We ran r²SCAN on Mg3Rh5B2 (space group P4/mbm) and found that its magnetic moment is 0.00 μB/atom.
When TaGe<sub>2</sub> (space group I4/mmm) is calculated with r2SCAN+rVV10, the magnetic moment is 0.00 μB/atom.
When WMoTe4 (space group P-6m2) is calculated with rev-vdW-DF2, the magnetic moment is 0.00 μB/atom.
We ran r²SCAN on Li<sub>2</sub>CdS<sub>2</sub> (space group P-3m1) and found that its magnetic moment is 0.00 μB/atom.
We ran PBE on ThPtAu (space group P-6m2) and found that its magnetic moment is 0.00 μB/atom.
We ran PBEsol on BaAg<sub>2</sub>Tl (space group Pmma) and found that its magnetic moment is 0.00 μB/atom.
We ran r²SCAN on CeTaN3 (space group P4mm) and found that its magnetic moment is 0.00 μB/atom.
We ran r²SCAN on AgScO<sub>2</sub> (space group P6<sub>3</sub>/mmc) and found that its magnetic moment is 0.00 μB/atom.
We ran r2SCAN+rVV10 on Si3(BO3)4 (space group I-43d) and found that its magnetic moment is 0.00 μB/atom.
We ran r2SCAN+rVV10 on AuGeSb<sub>2</sub>Se<sub>5</sub> (space group P2/m) and found that its magnetic moment is 0.00 μB/atom.
When LaYPd<sub>2</sub>Si<sub>6</sub> (space group P4mm) is calculated with r²SCAN, the magnetic moment is 0.00 μB/atom.
When WO<sub>2</sub>I<sub>2</sub> (space group Imm2) is calculated with r2SCAN+rVV10, the magnetic moment is 0.00 μB/atom.
When ErSc<sub>3</sub>O<sub>6</sub> (space group Cc) is calculated with PBEsol (remark: 4f moments left out), the magnetic moment is 0.00 μB/atom.
When HfBi (space group P4/nmm) is calculated with PBEsol, the magnetic moment is 0.00 μB/atom.
We ran r2SCAN+rVV10 on CsZr2(PO4)3 (space group R-3c) and found that its magnetic moment is 0.00 μB/atom.
When CeNH (space group P4/nmm) is calculated with r²SCAN, the magnetic moment is 0.00 μB/atom.
When Cs<sub>3</sub>TlCl<sub>4</sub> (space group Fmm2) is calculated with r²SCAN, the magnetic moment is 0.00 μB/atom.
We ran r²SCAN on CrMn<sub>2</sub>P<sub>12</sub> (space group C2/c) and found that its magnetic moment is 0.00 μB/atom.
When Ag2MgF4 (space group I4/mmm) is calculated with r²SCAN, the magnetic moment is 0.00 μB/atom.
When Y<sub>2</sub>CoGa<sub>8</sub> (space group P4/mmm) is calculated with r²SCAN, the magnetic moment is 0.00 μB/atom.
We ran r²SCAN on Al<sub>9</sub>Si (space group P4/m) and found that its magnetic moment is 0.00 μB/atom.
We ran r²SCAN on GdFe<sub>3</sub>B<sub>2</sub> (space group P6/mmm) and found that its magnetic moment is 0.35 μB/atom.
When LiNiGe<sub>2</sub> (space group Pbam) is calculated with r²SCAN, the magnetic moment is 0.00 μB/atom.
When RbGeCl<sub>3</sub> (space group R3m) is calculated with HSE06, the magnetic moment is 0.00 μB/atom.